DFT results

With DFT (PBEsol), we obtain for PbFCl-type BaFI(100) surface (film thickness 13.8 Å) an electron affinity (EA) of 1.44 eV. With HSE06@PBE, we obtain for 4H-SiC(10-10) surface (No. 186) (d_slab = 5.3 Å, hydrogen termination) an electron affinity (EA) of 1.52 eV. Calculations on trigonal Mg2SSe(11-20) surface (No. 156) (film thickness 10.3 Å) with HSEsol yield a computed band gap of 3.82 eV. Calculations on rhombohedral CoPtSi4 (No. 166) with DFT (PBE) yield a D(E) averaged from about 0.2 eV below to about 0.2 eV above E_F of 0.186 states/eV per atom.